Computed values

## BaCa4Cu2N4 (space group P4/ncc)
r2SCAN shifted to the HSE06 gap results
no(589 nm): 2.67
index of refraction for c-polarized light (589 nm): 3.21

## monoclinic Na3MnSiO7C (space group P2_1/m)
r2SCAN+U shifted to the HSE06 gap results
refractive index at 589 nm in a direction 22° from the a axis: 1.63
refractive index along the b axis at 589 nm: 1.72
n(589 nm) at 22° from c: 1.75

## trigonal GaCsAsH (space group P3m1)
r2SCAN+rVV10 shifted to the HSE06 gap results
no(589 nm): 3.38
index of refraction for c-polarized light (589 nm): 2.55

## trigonal PbIrCsH6 (space group P3m1)
r2SCAN shifted to the HSE06 gap results
no(589 nm): 2.39
index of refraction for c-polarized light (589 nm): 2.05

## trigonal SmCaNaBr6 (space group P-31c)
r2SCAN+rVV10 shifted to the HSE06 gap results
no(589 nm): 1.84
index of refraction for c-polarized light (589 nm): 1.82

## rhombohedral CsTlS2O8 (space group R-3)
r2SCAN shifted to the HSE06 gap results
no(589 nm): 1.70
index of refraction for c-polarized light (589 nm): 1.73

## monoclinic ZrCrCuS4 (space group P2)
r2SCAN shifted to the HSE06 gap results
refractive index along the b axis at 589 nm: 3.94
n(589 nm) at 45° from c: 3.97
refractive index at 589 nm in a direction 37° from the a axis: 4.26

## orthorhombic SbNS2Cl6 (space group Immm)
r2SCAN+rVV10 shifted to the HSE06 gap results
refractive index along the a axis at 589 nm: 1.96
refractive index along the b axis at 589 nm: 2.87
index of refraction for c-polarized light (589 nm): 1.89